r²SCAN run on ZrSiO4 (I41/amd), La on Zr's site next to N on O's site finished: binding energy (positive if they attract) (La_Zr(-1) + N_O(+2) → La_Zr–N_O(+1)) = 0.79 eV, binding energy (positive if they attract) (La_Zr(-1) + N_O(+1) → La_Zr–N_O(0)) = 0.29 eV, binding energy (positive if they attract) (La_Zr(-1) + N_O(0) → La_Zr–N_O(-1)) = -0.17 eV, binding energy (positive if they attract) (La_Zr(-1) + N_O(-1) → La_Zr–N_O(-2)) = -0.61 eV
DD-RSH-CAM run on ScAsS₃ (Pnma), interstitial hydrogen finished: transition level above valence band (+1/-1) = 1.58 eV, transition level below conduction band (+1/-1) = 0.23 eV
r2SCAN+rVV10 with HSE06 band edges run on Mg3ZnSe4 (P-43m), Al on Zn's site, in the growth that favours it most finished: formation energy with Fermi level at valence band top (charge +1) = -2.06 eV, formation energy with Fermi level at valence band top (charge 0) = 1.14 eV, formation energy with Fermi level at valence band top (charge -1) = 4.70 eV
r2SCAN with HSE06 band edges run on NdCuS₂ (neodymium copper sulfide) (P2₁/c), substitutional magnesium on the copper site, in the growth that favours it most finished: formation energy with Fermi level at valence band top (charge +1) = 0.01 eV, formation energy with Fermi level at valence band top (charge 0) = 2.06 eV
r2SCAN with HSE06 band edges run on ternary skutterudite Rh₂Ge₃Se₃, substitutional nitrogen on the selenium site, site 18f at 0.05 0.6 0.6, in the growth that favours it most finished: formation energy with Fermi level at valence band top (charge 0) = 3.43 eV, formation energy with Fermi level at valence band top (charge -1) = 3.43 eV
r²SCAN run on ScPd2Ag (P4/mmm), neutral Pd vacancy, Pd-rich finished: formation energy = 2.11 eV
r2SCAN+rVV10 run on Cd₃SeS₂(132) surface (Fdd2), Cd₃SeS₂-terminated, with Cd₃SeS₂ beneath, from the bulk band edges finished: ionization potential = 6.19 eV
r2SCAN+rVV10 with HSE06 band edges run on K2AgAs3Se6 (P21/c), F on Se's site, site 4e at 0.09 0.22 0.06, in the growth that favours it most finished: formation energy with Fermi level in mid gap = 1.48 eV
r²SCAN run on YScO₃ (yttrium scandium oxide) (R3̄), (101̄1) facet, O-terminated, with Sc beneath, from the bulk band edges finished: ionization potential = 6.00 eV
r²SCAN run on intermetallic Zr₂Co₂In(100) surface (P4/mbm), Zr-terminated, with Co beneath finished: surface energy = 1.94 J/m²
r²SCAN run on Ag₂B₂SeS₃(301̄) surface (C2), S-terminated, with Ag₂B₂SeS beneath, from the bulk band edges finished: electron affinity = 3.48 eV
r2SCAN+rVV10 with HSE06 band edges run on CsNaTe (cesium sodium telluride) (P4/nmm), substitutional iron on the sodium site finished: zero phonon line (hole capture at charge 0) = 1.92 eV, relaxation energy (hole capture at charge 0) = 0.34 eV, mean phonon energy (hole capture at charge 0) = 15 meV, lower bound on the Huang Rhys factor (hole capture at charge 0) = 22.3, classical barrier to nonradiative capture (hole capture at charge 0) = 1.86 eV, emission peak if radiative (hole capture at charge 0) = 1.58 eV
r2SCAN with HSE06 band edges run on Sc₂S₃ (scandium sulfide) (P1̄), interstitial hydrogen, in the growth that favours it most finished: formation energy with Fermi level at valence band top (charge +1) = -0.05 eV, formation energy with Fermi level at valence band top (charge -1) = 3.61 eV
r2SCAN with HSE06 band edges run on Na5Hf2F13 (C2/m), O on F's site, site 2d at 0 0.5 0.5 finished: emission width at 300 K (electron capture at charge 0) = 0.88 eV
HSE06 run on TlBaVO4 (Pnma), (101) surface, ending in 2 O over Tl, from the bulk band edges finished: electron affinity = 1.77 eV
r2SCAN+rVV10 with HSE06 band edges run on Sb₈Se₃S₉ (P1̄) finished: p type limit above valence band = 0.20 eV, n type limit below conduction band = 0.41 eV